formula  space group  theory  enthalpy of formation [eV atom⁻¹]
BaCa2Ga  Cmcm, #63  DFT (r2SCAN)  -0.29
HfTaCo2H6  Amm2, #38  DFT (r2SCAN)  -0.24
C13H23BN2  P2_1, #4  r2SCAN+rVV10  -0.10
Zr2Ru12Si7  P-6, #174  DFT (r2SCAN)  -0.58
Sc2MgTiC  P4/mmm  DFT (r2SCAN)  -0.37
TiPd4Cu  C2/m, #12  DFT (r2SCAN)  -0.44
NiIr4Ga5  P4/mmm, #123  DFT (r2SCAN)  -0.41
Ba5SrCa5  P-6m2, #187  DFT (r2SCAN)  0.06
BaSrLaBiO6  P222, #16  DFT (r2SCAN)  -2.57
MgSb4Se7  C2/m, #12  r2SCAN+rVV10  -0.47
Ni4CuZn3  R-3m, #166  DFT (r2SCAN)  -0.18
Zr2AuB2  Cmmm, #65  DFT (r2SCAN)  -0.82
Hf2Ni2Cu  Immm, #71  DFT (r2SCAN)  -0.37
Sr4GeTeBr2  P2/m, #10  r2SCAN+rVV10  -1.64
LaMg5Pt2  Immm, #71  DFT (r2SCAN)  -0.67
Cs5NbO4F2  Amm2  r2SCAN+rVV10  -2.56